bare a-HfO2, reaction [C6H6N]* + Ru(tmm)(CO)3 → [C6H6N]Ru(tmm)(CO)2* + CO (Ru(tmm)(CO)3 = tricarbonyl(trimethylenemethane)ruthenium) at a full inhibitor layer of aniline (bound by aniline → C6H6N* + H*; 1.7 per nm²), supercell area of 1.19 nm²
functional: r²SCAN+rVV10
remark: an unconfirmed saddle; one patch of a glass that a learned potential made
TS bond length of the reacting Ru–N pair: 3.03 angstrom
TS bond length of the reacting Ru–C pair: 2.71 angstrom

clean (100)-oriented TiN surface, MoCl5 adsorbed on a full inhibitor layer of methanesulfonic acid (bound by MeSO3H → CH3SO3* + ½ H2; 5.6 per nm²), supercell area of 1.78 nm²
functional: rev-vdW-DF2//r²SCAN+rVV10
remark: not checked against measurements; the adsorbed precursor is ionized, so this holds only at about one per cell
molecular adsorption energy (negative if bound): -0.81 eV

amorphous SiO2 with 4.1 OH per nm², reaction O-H* + Co(iPr-amd)2 → O-Co(iPr-amd)* + HiPr-amd (Co(iPr-amd)2 = bis(N,N'-diisopropylacetamidinato)cobalt) at a full inhibitor layer of (dimethylamino)trimethylsilane (bound by SiMe3(NMe2) + H* → SiC3H9* + C2H7N; 2.8 per nm²), 1.45 nm² cell, gas at 10 Pa
functional: transition-state theory on ωB97M-V//r²SCAN+rVV10
remark: not checked against measurements; a higher saddle may lie on the way; from a constrained structure, not a true saddle; one patch of a glass that a learned potential made; the slab has a lower form; the true top may be higher; with estimated vibrations
Arrhenius activation energy of the surface reaction starting from the adsorbed state at 250 °C: 2.22 eV
log10(k/s⁻¹) from the adsorbed state at 250 °C: -12.1
log10 of the reactive sticking coefficient at 250 °C: -23.9